formula  symmetry  method  heat of formation [eV per atom]
Li₄MgN₂  R-3m  r²SCAN  -0.44
Ni6GeSi2  P-62m  r²SCAN  -0.42
CaVO3  R-3c  PBEsol  -2.84
Ti₁₂Tl₅C₈  P-6m2  r²SCAN  -0.74